Task: estimate the HSE06 result for GeO18Ta2Zr6 (P21).
Answer: calculated band gap Eg 3.83 eV

Task: estimate the r2SCAN+U result for MoO10TiV2 (Pmn21).
Answer: ρ_calc 3.06 g/cm3 and energy relative to the most stable decomposition products 10 meV atom⁻¹